MoIr (R-3m), (10-10) surface, 4.7 Å film
functional: PBEsol
⟨dNN⟩: 2.519 Å
distance between the top and bottom atomic planes of the slab: 3.255 Å
shortest interatomic distance: 2.441 Å

hexagonal B1 Na1 Pt3 (P6/mmm, no. 191)
functional: PBEsol
density of states within about 0.4 eV of the Fermi energy: 0.288 states/eV per atom